Computed values

Crystal & Space group & Functional & Refractive index at long wavelengths & Electronic permittivity & Refractive index at 589 nm & Birefringence at long wavelengths & Birefringence at 589 nm & Onset of direct absorption at 1 per μm [eV] \\
\hline
PtSe2O5 & C2/c & r2SCAN+rVV10 shifted to the HSE06 gap & 2.13 & 4.54 & 2.21 & 0.139 & 0.180 & 3.07 \\